Calculated properties

* Cu2SnSiO6 (Pmm2): HSE06 (remark: not the ground state) maximum site-projected spin moment 0.773 Bohr magnetons